Simulation summary

LDA predicts that the (11-20) surface of Li4AuCuSb2 (R3m) (4.5 Å film) has an ionization potential (IP) of 3.14 eV.

PBE+D3(BJ) predicts that Ga8AlInAs10 (gallium aluminum indium arsenide) (P-4, tetragonal) (remark: doubtful: it includes the strain energy of another functional's geometry) has a formation energy of -0.29 eV atom⁻¹.

BKS (force field) gives the (001) surface of cristobalite silicon dioxide (P41212, tetragonal) (film thickness 10.3 Å) a surface formation energy of 3.12 J/m^2. Experimentally, SiO2 (amorphous) has a mean surface energy of 0.26 J/m² (296 K, total surface energy (enthalpy), heat of solution).

LDA gives the (0001) surface of Mn3Pt intermetallic (P63/mmc, hexagonal) (film thickness 4.0 Å) (remark: doubtful) a total density of states (TDOS) at EF of 1.288 states/eV per atom.